DFT results

compound & method & remark & log10 of the forward rate coefficient in s⁻¹ at 200 °C & log10 of the forward rate coefficient in s⁻¹ at 300 °C & log10 of the forward rate coefficient in s⁻¹ at 400 °C & log10 of the backward rate constant in site⁻¹ s⁻¹ at 300 °C and unit coverages \\
\hline
CH$_2$C* → CHC* + H* on Mo(111) & harmonic transition-state theory on rev-vdW-DF2 & this method missed its lab check on barriers & 11.2 & 11.5 & 11.7 & 4.3 \\